Simulation summary

crystal, symmetry, system, theory, remark, net magnetic moment of the simulation cell (spin only) [Bohr magnetons], maximum local spin moment [Bohr magnetons]
Al₂SeS, P6̄m2, "lead atom occupying an aluminum lattice site (next to 1 Al and 3 S), 1 out of 16", PBE+D3(BJ), doubtful, 0.339, 0.009
EuGe2-type SrGe₂, -, "neutral interstitial nitrogen atom, 27-atom simulation cell", PBE+D3(BJ), doubtful, 0.268, 0.068